| Crystal | Symmetry | System | Theory | Remark | Result |
|---|---|---|---|---|---|
| 4H-CSi | P63mc | fluorine substitutional on carbon adjacent to a germanium substitutional on silicon, energetically preferred configuration in each charge state | DD-r2SCAN | not checked against measurements | min eig(Pij), elastic dipole tensor, q = +3, EF − E_VBM = 0 (positive for expansion) 0.5 eV; middle of the three eigenvalues of the elastic dipole P, charge state q = +3, Fermi level pinned at the VBM, P > 0 for expansion 14.5 eV; P_max(q = +3, EF = E_VBM), largest eigenvalue of the elastic dipole tensor (positive = expansion) 16.8 eV |
| hydroxyl-covered wurtzite-type ZnO(0001) bearing 5.6 bridge-bonded OH groups per square nanometer | - | surface Zn atom (bonded to 4 O; 1.3 Å below the adsorbate-free surface's top heavy atom) beside intact adsorbed HCOOH, surface coverage 0.92 nm⁻² | r2SCAN on r2SCAN+rVV10 geometries | the slab has an unscreened polarization field; at best metastable, as a reacted form is lower; a bond of the surface opens | ground-state Bader charge of Zn 1.29 e; Bader atomic charge q(Zn) in the core-hole final state, hole charge counted 1.85 e |
| the gas-phase protolysis SiH2(N(CH3)2)(OCH3) + CH3OH → SiH(N(CH3)2)(OCH3)2 + H2 | - | - | transition-state theory with Eckart tunneling on PBE0-D3(BJ)//ωB97X-D3(BJ) | the same calculation in ωB97M-V missed its lab check on rates | base-10 logarithm of the limiting high-pressure rate constant k∞ in cm³ molecule⁻¹ s⁻¹ at 100 °C -28.2; base-10 logarithm of the limiting high-pressure rate constant k∞ in cm³ molecule⁻¹ s⁻¹ at 200 °C -25.5; base-10 logarithm of the limiting high-pressure rate constant k∞ in cm³ molecule⁻¹ s⁻¹ at 300 °C -23.6; base-10 logarithm of the limiting high-pressure rate constant k∞ in cm³ molecule⁻¹ s⁻¹ at 400 °C -22.3 |
| amorphous In-Ga-Zn oxide (In:Ga:Zn = 2:1:1) | - | Zn atom (bonded to 4 O; to 5 O without the defect; 3.05 Å from the defect) at an O vacancy (charge +2; the missing O was bonded to 1 In, 2 Ga and 1 Zn; nearest metals Ga at 2.1 Å, Ga at 2.3 Å, In at 2.7 Å, Ga at 3.0 Å and Zn at 3.0 Å) | LAK on r2SCAN geometries | such values missed their lab check; a learned potential made the glass; includes a lasting rearrangement of the glass | QCC C_Q for Zn-67 29.0 MHz |
| the gas-phase protolysis Ga(CH3)(NH2)2 + NH3 → Ga(NH2)3 + CH4 | - | - | CCSD(T)//ωB97X-D3(BJ) | - | ΔH_rxn at 298 K -40.4 kJ mol⁻¹ |
| amorphous GaZnO_x (Ga/Zn = 1/1) | - | O atom (of those within 4 Å) whose 1s level changes most at an O vacancy (charge 0) | LAK with a full core hole on r2SCAN geometries | such values missed their lab check; a learned potential made the glass; some sites include a lasting rearrangement of the glass | O K-edge XAS onset shift vs. the same atom without the defect (mean of 32 sites) -0.30 eV; shift in the O K-edge onset energy relative to the same atom in the defect-free structure, lowest value among 32 sites -0.78 eV; change in onset energy of an atom's O K-edge absorption on introducing the defect, highest of 32 sites 0.86 eV; standard deviation (1σ) of the O K-edge absorption onset shift over 32 sites 0.35 eV; mean change in the oxygen K-edge X-ray absorption onset energy of the same atom on introducing the defect (10 sites coordinated to 2 Ga and 1 Zn) -0.47 eV; mean change in the oxygen K-edge X-ray absorption onset energy of the same atom on introducing the defect (6 sites coordinated to 2 Ga and 2 Zn) -0.16 eV |
| Al2O3-covered GaN(0001) | - | Al atom (bonded to 4 O at 1.76 to 1.84 Å; 3.2 Å from the defect's centre; 4.8 Å into the amorphous Al2O3 from the interface at the Ga face (0001) of GaN) at interstitial H (charge +1; 2.6 Å into the amorphous Al2O3 from the interface at the Ga face (0001) of GaN) in a stack | r2SCAN ΔSCF on HSE06 geometries | atoms' shifts narrowly missed their lab check; one small model of the interface; the glass has partly ordered; the frozen core made Al's shifts 12% off in test molecules | core-level shift (CLS) of Al 2p from its mean binding energy inside the pristine (defect-free) amorphous Al2O3 0.68 eV |
| amorphous In-Ga oxide (In:Ga = 2:1) | - | O atom (bonded to 1 In and 2 Ga at 1.85 to 2.11 Å), defect-free, quenched sample 5 | r2SCAN with semicore states | such values missed their lab check; a learned potential made the glass | ¹⁷O quadrupolar coupling constant C_Q 5.36 MHz |
| ZB InP | - | bismuth substitutional on indium, charge 0, atom: P with 3 In at 2.54 to 2.55 Å and 1 Bi at 2.75 Å, 2.7 Å from the defect | PBEsol ΔSCF on r2SCAN geometries | such values missed their lab check, which had only other elements; one k-point can split like atoms by about 0.3 eV | P 2p core-level shift relative to the perfect crystal -0.24 eV |
| wurtzite AlN | P63mc | yttrium substitutional on aluminum adjacent to a vacancy on the nitrogen sublattice, charge 0, spin 1/2, about Cs symmetry, nucleus: N with 4 Al at 1.87 to 1.90 Å, 3.68 Å from the atom with the most spin, mean of 2 alike | DD-PBE0 on HSE06 geometries | the sign means little, as η is near 1 | quadrupolar coupling constant CQ for nitrogen-14 -0.12 MHz |
| amorphous 1:4:1 indium-gallium-zinc oxide | - | Ga atom (neighbours O at 1.85, 1.87, 1.90 and 1.90 Å; nearest metal Ga at 3.08 Å), pristine, quenched model 5 | DFT-r2SCAN | not checked against measurements; a learned potential made the glass | initial-state ΔBE(Ga 1s) vs. the Ga mean in the defect-free film 0.27 eV |
| initially bare Mo(211), after adsorbing 16.5 S per nm² | - | reaction S(g) → S(surface), 0.97 nm² cell | r2SCAN+rVV10 | this method missed its lab check; a rebuilt layer, which a real surface needn't reach; r2SCAN+rVV10's magnetism here may be an artefact | average ΔE of reaction over the coverage range from zero to the present coverage -5.01 eV |
| InF3(01-12) surface | - | ligand transfer F* + AlCl(CH3)2 → Cl* + AlF(CH3)2, which hands Cl to a top In atom (originally bonded to 6 F; already with 1 Cl in place of as many F), surface area of 1.17 nm² per cell | r2SCAN+rVV10 | not checked against measurements; other bonds change too | net reaction energy including product desorption, relative to the separated reactants -0.20 eV; reaction energy from the separated reactants to the adsorbed products, before desorption -2.51 eV; product desorption energy 2.31 eV |
| aqueous-phase deprotonation [Co(C3H3O4)(H2O)5]²⁺ → [Co(C3H2O4)(H2O)4]⁺ + H⁺ + H2O | - | ligand, in any protonation state: malonate | r2SCAN-D4/SMD//B3LYP-D4 with 12 explicit outer waters | the same calculation in ωB97M-V/SMD missed its lab check; the method's mean absolute error on like measurements is 2.6 log units; a structure keeps a stray imaginary mode | pKa value at 25 °C -7.2 |
| Co(CH2CHCH2)(CO)3 on Co/Si-terminated CoSi(100) in the presence of preadsorbed iodine (5.1 × 10¹⁴ atoms/cm²) | - | in-plane cell area 1.56 nm² | rev-vdW-DF2 | - | length of the longest Co-C bond within the adsorbed species 2.11 Å; longest C-C bond length in the adsorbate 1.42 Å; length of the C–O bond in the adsorbed state 1.15 Å |
| monoclinic HfO2 | P21/c | sulfur substitutional on oxygen adjacent to a vacancy on the hafnium sublattice, q = -1, S = 1/2, 3-fold coordinated O site with a mean Hf–O distance of 2.08 Å, approximate C1 symmetry | DFT-HSE06 | this charge is never the stable one | total spin population on the Hf atoms 0.02 electrons; total spin population on the O atoms 0.36 electrons; total spin population on the S atoms 0.62 electrons |
| reaction 8 AlH3(N(CH3)3)(g) + 1/2 [RuCl4]2(g) → RuAl6(s) + 2 AlHCl2(g) + 8 N(CH3)3(g) + 11 H2(g) | - | - | optB88-vdW//rev-vdW-DF2 | this method missed its lab check, putting depositions too far uphill | electronic reaction energy ΔEr -5.42 eV; Gibbs free energy change at 200 °C for gaseous reactants and products each at 1 bar -13.29 eV; Gibbs free energy change at 300 °C for gaseous reactants and products each at 1 bar -14.81 eV; Gibbs free energy change at 400 °C for gaseous reactants and products each at 1 bar -16.34 eV |
| gaseous Hf(MeCp) | - | name: (methylcyclopentadienyl)hafnium | G0W0@ωB97X-D3(BJ)//ωB97X-D3(BJ) | not checked against measurements | vertical ionization energy from occupied level 1 (counted from the HOMO, degenerate levels as one) 5.9 eV; vertical ionization energy from occupied level 2 (counted from the HOMO, degenerate levels as one) 5.9 eV; vertical ionization energy from occupied level 3 (counted from the HOMO, degenerate levels as one) 6.3 eV; vertical ionization energy from occupied level 4 (counted from the HOMO, degenerate levels as one) 9.2 eV; vertical ionization energy from occupied level 5 (counted from the HOMO, degenerate levels as one) 9.4 eV; vertical ionization energy from occupied level 6 (counted from the HOMO, degenerate levels as one) 12.8 eV |
| Al_Se in free-standing monolayer InSe | - | - | r2SCAN+rVV10 with spin–orbit coupling | such values missed their lab check | (0/-) acceptor level above the valence band 1.38 eV; (0/-) acceptor level below the conduction band 0.67 eV; absolute (0/-1) transition level (vacuum level = 0) -4.86 eV |
| c-In2O3 | - | magnesium substitutional on indium adjacent to a vacancy on the indium sublattice, first In site 6-coordinate by O, mean 2.18 Å, second In site 6-coordinate by O, mean 2.19 Å, spin-only moments 2 μB (charge 0) and 1 μB (charge -1) | DFT-HSE06 | the carrier changes its orbital on the way; one vibration describes it poorly; such barriers missed their lab check, and real ones can be far lower | classical electron trapping barrier from configuration-coordinate potential energy curves, defect charge 0 before capture 0.10 eV |
| reaction Co(EtCp)2(g) + 5 CH3CH(CH3)OH(g) → Co(s) + 5 CH3C(CH3)O(g) + 7 C2H4(g) | - | - | rev-vdW-DF2 | this method missed its lab check, putting depositions too far uphill | electronic reaction energy ΔEr 5.62 eV; Gibbs free energy change at 200 °C for gaseous reactants and products each at 1 bar -0.25 eV; Gibbs free energy change at 300 °C for gaseous reactants and products each at 1 bar -1.32 eV; Gibbs free energy change at 400 °C for gaseous reactants and products each at 1 bar -2.38 eV |
| lone Pt adatom on Pt(111) strained biaxially by +1.5% | - | - | RPBE | not checked against measurements | lowest hopping diffusion barrier 0.351 eV |
| amorphous 4:1:1 indium-gallium-zinc oxide | - | Zn atom (bonded to 3 O; to 4 O without the defect; 1.71 Å from the defect) at an O vacancy with one H 4.2 Å away (charge -1; as H on metal; the missing O was bonded to 1 In and 2 Ga; the metals nearest to the vacant site are Zn at 1.7 Å, In at 1.8 Å, In at 2.3 Å, In at 2.4 Å and Ga at 3.5 Å) | LAK on r2SCAN geometries | such values missed their lab check; a learned potential made the glass; metals trap two of the electrons, and in HSE06 such forms are almost never as stable as charge +1 | QCC C_Q for Zn-67 -14.5 MHz |
| Ni(CH2CHCH2) adsorbed on Ni-terminated δ-Ni2Si(100) (axes b < a < c) precovered with 8.6 SiCl per nm² | - | 1.05 nm² cell | rev-vdW-DF2 | the layer rearranges into a lower form than its reference | length of the longest Ni-C bond within the adsorbed species 2.00 Å; length of the C–H bond in the adsorbed state 1.09 Å; intramolecular C–C bond length of the adsorbed species 1.41 Å |
| amorphous InGaO_x (In/Ga = 1/2) | - | O atom (bonded to 1 In and 2 Ga; to 1 In and 3 Ga without the defect; 2.11 Å from the defect) at an O vacancy (charge 0; the missing O was bonded to 3 Ga; nearest metals Ga at 1.6 Å, Ga at 2.0 Å, Ga at 2.1 Å, In at 3.3 Å and Ga at 3.4 Å) | LAK on r2SCAN geometries | such values missed their lab check; a learned potential made the glass; includes a lasting rearrangement of the glass | ¹⁷O quadrupolar coupling constant C_Q 2.47 MHz |
| hydrogenated a-SiC containing 42 atom % H (Si40C44H60 supercell) | - | reaction Si-C + H2S → Si-SH + H-C of one molecule with one Si-C bond, a single bond of length 1.9 Å selected for low TS energy, target Si bound to 4 C, departing C bound to 4 Si at 84°, 104° and 136° from the bond | PBE0-D3(BJ) on r2SCAN+rVV10 geometries | barely checked against measurements; the glass is a bond-switching model; probably about 0.2 eV too low, to judge by coupled cluster on molecules | barrier height ΔE‡ relative to the infinitely separated molecule and glass 1.26 eV; energy barrier relative to the most stable pre-reaction complex at the bond 1.41 eV |
| zinc-blende GaP | F-43m | O on P's site next to Zn on Ga's site, in its lowest form at each charge | DD-r2SCAN | not checked against measurements | minimum principal component of the elastic dipole tensor for q = 0 (positive = expansive) -9.7 eV; intermediate principal elastic dipole component, charge 0 (sign convention: positive = expansive) -9.7 eV; elastic dipole tensor, max. principal value (q = 0, > 0 for expansion) -1.9 eV |
| Ru(0001) (clean) | - | band of the in-plane vibration of H bonded to three Ru (2 modes per cell) at the reacting site after the step Et* → CH2=CH2* + H* (earlier: Et is adsorbed alone), in-plane cell area of 1.0 nm² | DFT-PBEsol | such values missed their lab check in r2SCAN+rVV10; the product may have lower forms | intensity-weighted centroid of the harmonic frequencies 872 1/cm |
| a-SiO2 with a free-OH surface coverage of 1.4 groups/nm² | - | etch step (*O)2Si(OH)2 + H2O(g) → (*O)Si(OH)3 + *OH (H2O breaking the Si-O back bond, with a neighbouring group of the surface as the proton's relay; once the site has reacted with 1 H2O), at the Si atom initially coordinated to four O atoms at 1.61, 1.63, 1.63 and 1.64 Å, breaking the 1.63 Å bond, 1.45 nm² supercell | r2SCAN+rVV10 | one patch of a glass that a learned potential made; one site of one small amorphous model; other bonds change too; the surface is metastable, as it has a lower form | dipole change Δμ per cell along the outward surface normal (adsorbed-product state minus starting surface) -0.20 e Å |
| In–O bond cleavage in In(OH)2(H2O)-OIn(OH)2(H2O) (a cluster model of In2O3) by H3PO4 in aqueous solution | - | 3 additional explicit water molecules, 1 M etchant, pathway in which the metal first binds the incoming group | ωB97M-V/C-PCM//B3LYP-D4 | this method missed its lab check; includes the metal's uptake of water; the metal may hold too few waters; forms with a further bridge, which can be much lower, were left out | ΔG of the product complex vs. separated reactants (25 °C) -100.3 kJ mol⁻¹ |
| Si(110) with top-site H termination (one H per top Si atom) and 4.8 I per nm² substituted for H | - | removal of one surface atom as SiI4(g), surface area of 1.25 nm² per cell | HSE06//r2SCAN+rVV10 | not checked against measurements; an upper bound | removal energy of the most easily removed site found, with surface species providing any ligands 5.18 eV |
| amorphous In-Ga-Zn oxide (In:Ga:Zn = 1:2:1) | - | Ga atom (bonded to 4 O at 1.82 to 1.88 Å) (the lower in coupling of 2 such), defect-free, quenched sample 8 | r2SCAN with semicore states | such values missed their lab check; a learned potential made the glass | ⁷¹Ga quadrupole coupling C_Q (eQV_zz/h) 14.1 MHz |